{"compound": "La4C2S", "space_group": "R-3m", "method": "r2SCAN+rVV10", "unscreened plasma energy of free electrons [eV]": 2.71, "least unscreened plasma energy over polarisations [eV]": 1.43, "lowest plasmon [eV]": 11.23, "sunlight absorbed by an opaque piece [%]": 60, "daylight through a 10 nm film [%]": 34, "width of hyperbolic range [eV]": 0.00}
{"compound": "MgRu2Si2", "space_group": "I4/mmm", "method": "r²SCAN", "reflectance (450 nm) [%]": 47, "reflectance (550 nm) [%]": 54, "reflectance (633 nm) [%]": 59, "reflectance (650 nm) [%]": 59}
{"compound": "Mg₄CaSr", "space_group": "F-43m, #216", "method": "r²SCAN", "nearest neighbours (Mg–Mg) [Å]": 3.16, "nearest neighbours (Ca–Mg) [Å]": 3.71, "nearest neighbours (Sr–Mg) [Å]": 3.71}
{"compound": "ScTl₂IO₈", "space_group": "Cmmm, #65", "method": "r²SCAN", "energy above hull [meV/atom]": 65, "cohesive energy [eV/atom]": 3.86, "density [g/cm³]": 7.33, "formation energy with spin-orbit coupling [eV/atom]": -1.157}
{"compound": "Ca3Cu4Zn4", "space_group": "I-43m", "method": "r²SCAN", "energy of formation [eV/atom]": -0.20}
{"compound": "Cd₂BaSbP", "space_group": "P3m1, #156", "method": "r2SCAN+rVV10", "electrons per atom (filled shells, Sb 5p)": 4.8, "band centre from the Fermi level (filled shells, Sb 5p) [eV]": -2.25, "electrons per atom (filled shells, P 3p)": 4.7, "band centre from the Fermi level (filled shells, P 3p) [eV]": -2.65}
{"compound": "In₂Pd₄Sr", "space_group": "I4/mcm, #140", "method": "r²SCAN", "reflectance (450 nm) [%]": 45, "reflectance (550 nm) [%]": 55, "reflectance (633 nm) [%]": 61, "reflectance (650 nm) [%]": 61}
{"compound": "Ni₃MgAs₂", "space_group": "C2/m, #12", "method": "r²SCAN", "states at the Fermi level [per eV per atom]": 0.57}
{"compound": "Cu2HfS3", "space_group": "P21/m", "method": "r²SCAN", "elastic constant (C44) [GPa]": 31.5, "elastic constant (C55) [GPa]": 14.3, "elastic constant (C66) [GPa]": 19.3, "elastic constant (C15) [GPa]": 0.3, "elastic constant (C25) [GPa]": 3.2, "elastic constant (C35) [GPa]": -2.4}
{"compound": "GaLa₂Se", "space_group": "Cmcm, #63", "method": "r2SCAN+rVV10", "mean Bader basin volume (La) [Å³]": 25.3, "mean Bader basin volume (Ga) [Å³]": 29.4, "mean Bader basin volume (Se) [Å³]": 33.4}
{"compound": "In₂Ba₃TeO₉", "space_group": "P-3m1, #164", "method": "r²SCAN", "volume [Å³/atom]": 14.5}
{"compound": "HfTb₃K₃S₈", "space_group": "R-3m, #166", "method": "r2SCAN+rVV10", "remark": "4f levels left out", "energy above hull [meV/atom]": 5, "density [g/cm³]": 4.29, "formation energy with spin-orbit coupling [eV/atom]": -2.115}